First-principles data

WC gives Ca$_{2}$Ga$_{4}$LaSi$_{4}$Y [No. 12] an electronic density of states near the Fermi level (within about 0.4 eV) of 0.353 states/eV per atom.
DFT-PBEsol predicts that FeCu$_{2}$ intermetallic [No. 69] (remark: not the ground state) has an electronic density of states near the Fermi level (within about 0.4 eV) of 1.273 states/eV per atom and a largest local magnetic moment (spin contribution) of 2.050 μB.
DFT-r2SCAN predicts that Zr$_{2}$CrMnCo$_{2}$ intermetallic [No. 63] (-1.5% (100) biaxial strain) (remark: doubtful: it relaxed to a cell whose proportions differ from the given one's by over 8%) has an electronic density of states near the Fermi level (within about 0.4 eV) of 0.791 states/eV per atom, a spin polarization near the Fermi level of -12.69 %, a largest local magnetic moment (spin contribution) of 2.962 μB, a total energy per atom referenced to zero strain of 5.575 meV/atom and a mean in-plane stress (negative in compression) of -3.708 GPa.
DFT (LDA) predicts that the iridium copper oxide IrCuO$_{4}$ [No. 109] has an electronic density of states near the Fermi level (within about 0.4 eV) of 0.596 states/eV per atom.
DFT-r2SCAN gives the tantalum germanide TaGe$_{2}$ [No. 62] (cell parameters taken from MoGe$_{2}$) an electronic density of states near the Fermi level (within about 0.4 eV) of 0.429 states/eV per atom, a shear modulus (VRH average) of 115.5 GPa, a Young's modulus E in the Hill approximation of 292.7 GPa, a ν$_{VRH}$ of 0.267, a longitudinal sound velocity v$_{l}$ (polycrystalline) of 5.623 km s⁻¹ and a S-wave velocity of the polycrystalline material of 3.169 km s⁻¹.
HSEsol gives the strontium yttrium sulfide SrY$_{2}$S$_{3}$ [No. 164] (initially P$\bar{3}$m1, polymorph 1) an electronic density of states near the Fermi level (within about 0.4 eV) of 0.293 states/eV per atom.
vdW-DF2 predicts that Au$_{4}$AlGa intermetallic [No. 26] has an electronic density of states near the Fermi level (within about 0.4 eV) of 0.233 states/eV per atom.
DFT-r2SCAN predicts that the titanium indium gallium nitride Ti$_{9}$In$_{2}$GaN$_{3}$ [No. 164] has an electronic density of states near the Fermi level (within about 0.4 eV) of 1.073 states/eV per atom.
HISS predicts that Cr2TaNbC4 [Imma] (Imma order with 46% unlike pairs) has an electronic density of states near the Fermi level (within about 0.4 eV) of 0.146 states/eV per atom, a spin polarization near the Fermi level of 15.55 % and a largest local magnetic moment (spin contribution) of 2.615 μB.
rev-vdW-DF2 predicts that S$_{5}$Sn$_{4}$Te$_{3}$ [No. 156] (-1% uniaxial deformation along [1$\bar{1}$00]) has an electronic density of states near the Fermi level (within about 0.4 eV) of 0.366 states/eV per atom, a total energy per atom referenced to zero strain of 0.508 meV/atom and a uniaxial stress (tension positive) of -0.568 GPa.
DFT-HSE06 predicts that Zr$_{4}$MoGa intermetallic [No. 124] has an electronic density of states near the Fermi level (within about 0.4 eV) of 0.760 states/eV per atom, a shear modulus (VRH average) of 37.77 GPa, a Young's modulus E in the Hill approximation of 102.6 GPa, a second-order elastic constant C$_{11}$ of 171.8 GPa, a second-order elastic constant C$_{12}$ of 100.8 GPa and a second-order elastic constant C$_{13}$ of 91.19 GPa.
DFT-PBEsol gives the silver copper oxide AgCu$_{2}$O$_{4}$ [No. 74] an electronic density of states near the Fermi level (within about 0.4 eV) of 0.465 states/eV per atom.